Q: What does r²SCAN+rVV10 give for the TiSi(001)/CaMg2Bi2(0001) interface (remark: this method failed a lab check: work of separation)?
A: The work of separation (WoS) is 1.24 J/m^2.

Task: estimate the r²SCAN+rVV10 with HSE06 band edges result for the PbSe(100)/NiO(100) heterojunction.
Answer: valence band offset E_v(PbSe) − E_v(NiO) 1.16 eV and conduction band offset E_c(PbSe) − E_c(NiO) -3.16 eV

Task: estimate the r²SCAN+rVV10 result for R-3 Zn2SiO4(21-31) on R-3m Bi2GeTe4(0001).
Answer: work of separation (WoS) 0.421 J/m^2, shortest film–substrate distance 2.68 Å and interface dipole 0.956 eV

Task: estimate the r²SCAN+rVV10 with HSE06 band edges result for Cmcm ZrSi2(010) on Fd-3m Gd2Ti2O7(100) (remark: this method failed a lab check: a barrier's change between two metals on one substrate; 4f levels left out).
Answer: electron barrier height 0.424 eV and hole barrier height 4.07 eV

Task: estimate the r²SCAN+rVV10 result for Pm-3m NbIr3(110) on Pm-3m FeCo(110).
Answer: work of separation (WoS) 5.37 J/m^2, shortest film–substrate distance 2.46 Å and work function of NbIr3 minus that of FeCo -0.438 eV

Q: What does r²SCAN+rVV10 give for the Sr2NBr(0001)/GaAs(111)B interface, lattice match 2?
A: The work of separation (WoS) is 0.391 J/m^2, the shortest film–substrate distance is 2.61 Å and the interface dipole is -0.199 eV.

Task: estimate the r²SCAN+rVV10 with HSE06 band edges result for the RbAgO(100)/MoSe2(0001) heterojunction.
Answer: valence band offset E_v(RbAgO) − E_v(MoSe2) 0.322 eV and conduction band offset E_c(RbAgO) − E_c(MoSe2) 1.80 eV

Q: What does dielectric-dependent PBE0 give for a-Nb0.8Ca0.2O2.2/GaN (remark: a learned potential made the glass)?
A: The computed electronic band gap of the insulating layer is 5.55 eV.

Q: What does r²SCAN+rVV10 with HSE06 band edges give for HfN(100)/Cu3PSe4(010) (remark: this method failed a lab check: a barrier's change between two metals on one substrate)?
A: The electron barrier height is 0.377 eV and the hole barrier height is 0.694 eV.

Q: What does r²SCAN+rVV10 give for Fm-3m Co(100) on P4mm BaTiO3(100)?
A: The shortest film–substrate distance is 1.96 Å and the interface dipole is -0.123 eV.

Task: estimate the r²SCAN+rVV10 result for the RbHgF3(110)/SnO2(100) interface.
Answer: work of separation (WoS) 1.22 J/m^2, shortest film–substrate distance 1.99 Å and interface dipole -0.666 eV

Task: estimate the r²SCAN+rVV10 result for the YB6(111)/WC(11-20) interface.
Answer: work of separation (WoS) 3.52 J/m^2, shortest film–substrate distance 1.63 Å and work function of YB6 minus that of WC -0.556 eV

Q: What does HSE06+SOC give for In0.875Ga0.125As/AlSb on InAs(001)?
A: The conduction band offset E_c(AlSb) − E_c(In0.875Ga0.125As) is 1.35 eV, the valence band offset E_v(In0.875Ga0.125As) − E_v(AlSb) is -0.190 eV, the computed band gap E_g of In0.875Ga0.125As is 0.256 eV and the computed band gap E_g of AlSb is 1.42 eV.

Q: What does r²SCAN+rVV10 give for the Ir(001)/rutile-structured TiO2(110) interface?
A: The interface distance d_int is 1.76 Å.

Task: estimate the r²SCAN+rVV10 with HSE06 band edges result for Y2C3(100)/ZnGa2O4(100) (remark: this method failed a lab check: a barrier's change between two metals on one substrate).
Answer: electron barrier height 0.0358 eV and hole barrier height 4.38 eV

Task: estimate the r²SCAN+rVV10 result for monolayer SnO on Fe(110).
Answer: unrelaxed work of separation W_sep 1.75 J/m^2, vertical distance between the monolayer and the surface 2.35 Å, contact work function 4.93 eV and ΔE_vac on adding the sheet -1.08 eV

Task: estimate the r2SCAN meta-GGA result for Ti3O4 (I4/mmm).
Answer: formation energy per atom -3.02 eV atom⁻¹

Task: estimate the r²SCAN+rVV10 result for P63/mmc Mg(0001) on P213 RhSi(100).
Answer: work of separation (WoS) 2.06 J/m^2, shortest film–substrate distance 2.53 Å and work function of Mg minus that of RhSi -0.696 eV

Task: estimate the r²SCAN+rVV10 with HSE06 band edges result for Fm-3m Au(110) on Ibam Ba2ZnBi2(010), fit 2 (remark: this method failed a lab check: a barrier's change between two metals on one substrate).
Answer: electron barrier height 0.208 eV and hole barrier height -0.176 eV

Q: What does r²SCAN+rVV10 give for the CuAl(001)/PdAs2(100) interface?
A: The work of separation (WoS) is 1.98 J/m^2, the shortest film–substrate distance is 2.25 Å and the work function of CuAl minus that of PdAs2 is -0.651 eV.

Task: estimate the r²SCAN+rVV10 result for the Ir(111)/YAlO3(100) interface (remark: this method failed a lab check: a work of adhesion's change between two substrates).
Answer: interfacial cleavage energy 1.44 J/m^2, interfacial work of adhesion (bounded above by 2γ of the metal) 1.44 J/m^2 and Young contact angle θ_Y 120 degrees

Task: estimate the r²SCAN+rVV10 result for the Rh(111)/Sc2O3(110) interface (remark: this method failed a lab check: a work of adhesion's change between two substrates).
Answer: interfacial cleavage energy 1.57 J/m^2, interfacial work of adhesion (bounded above by 2γ of the metal) 1.57 J/m^2 and Young contact angle θ_Y 114 degrees

Task: estimate the r²SCAN with HSE06 band edges result for the a-HfO2–ReZr interface (remark: a learned potential made the glass; doubtful).
Answer: hole barrier height 4.32 eV

Q: What does r²SCAN+rVV10 with HSE06 band edges give for Ni(100)/AlGaAs2(001) [zincblende (100)] (remark: this method failed a lab check: a barrier's change between two metals on one substrate)?
A: The electron barrier height is 1.12 eV and the hole barrier height is 0.630 eV.